First-principles data

When the reaction O-Zr(C5H5)(NMe2)2* + O3 → O-Zr(NMe2)2(C5H5O3)* (oxidant's insertion; following O-H* + ZrCp(NMe2)3 → O-Zr(C5H5)(NMe2)2* + HNMe2; the grafted Zr is bonded to two O of the surface) on hydroxylated monoclinic ZrO2(-111), with 4.5 bridging OH per nm² (1.33 nm² cell) is calculated with transition-state theory on HSE06-D3(BJ)//r2SCAN+rVV10 (remark: not checked against measurements; a higher saddle may lie on the way; an electron probably moves on adsorption; one determinant describes ozone poorly; the surface has already gained unpaired spins), the log10 of the rate constant in s⁻¹ from the adsorbed state at 100 °C is -6.4, the log10 of the rate constant in s⁻¹ from the adsorbed state at 200 °C is -2.2, the log10 of the rate constant in s⁻¹ from the adsorbed state at 300 °C is 0.6 and the log10 of the rate constant in s⁻¹ from the adsorbed state at 400 °C is 2.5.
When the reaction Ru(tmm)(CO)3 → Ru(tmm)(CO)2* + CO* (Ru(tmm)(CO)3 = tricarbonyl(trimethylenemethane)ruthenium) at a full inhibitor layer of butanal (bound by butanal → C4H7O* + ½ H2; 3.8 per nm²) on bare Ru(0001) (1.57 nm² cell, gas at 10 Pa) is calculated with transition-state theory on optB88-vdW//r2SCAN+rVV10 (remark: not checked against measurements; from a constrained structure, not a true saddle; the inhibitors move aside, over an unknown barrier; the top may be a constrained point on the way into the layer; with estimated vibrations), the log10 of the first-order rate constant for reaction of the adsorbed species, in s⁻¹, at 250 °C is -5.0.